## monoclinic Sn2Ge3SiN8 in Cm, neutral nitrogen vacancy (site 3 of 6), 28 atoms/cell
PBEsol results
mean outward shift of the defect site's first shell of neighbours: 0.057 Å
largest shift of a host atom: 0.233 Å

## trigonal AlWCN in P3m1, neutral tungsten vacancy, 36 atoms/cell
PBE results
mean outward shift of the defect site's first shell of neighbours: 0.073 Å
largest shift of a host atom: 0.198 Å

## Na3CaLuSe4 in P-43m, neutral Na-on-Ca antisite, 36-atom cell
PBEsol results
mean outward shift of the defect site's first shell of neighbours: -0.007 Å
largest shift of a host atom: 0.135 Å

## SnGeSi2O8 in Cmmm, neutral Ge-on-Si antisite, 24-atom cell
PBE results
mean outward shift of the defect site's first shell of neighbours: 0.075 Å
largest shift of a host atom: 0.091 Å

## In2Al2PAs3 in R3m, neutral As vacancy (next to 1 Al and 3 In), 32-atom cell
LDA results
mean outward shift of the defect site's first shell of neighbours: -0.240 Å
largest shift of a host atom: 0.349 Å

## monoclinic GaAl3Sb2As2 in Pm, neutral arsenic-on-antimony antisite defect (site 2 of 2), 32 atoms/cell
r2SCAN results
mean outward shift of the defect site's first shell of neighbours: -0.144 Å
largest shift of a host atom: 0.154 Å

## trigonal WMoS3Se in P3m1, neutral selenium-on-molybdenum antisite defect, 24 atoms/cell
PBE+D3(BJ) results
mean outward shift of the defect site's first shell of neighbours: 0.087 Å
largest shift of a host atom: 0.205 Å

## rhombohedral CdHgSTe in R3m, neutral sulfur vacancy, 28 atoms/cell
PBEsol results
mean outward shift of the defect site's first shell of neighbours: 0.068 Å
largest shift of a host atom: 0.951 Å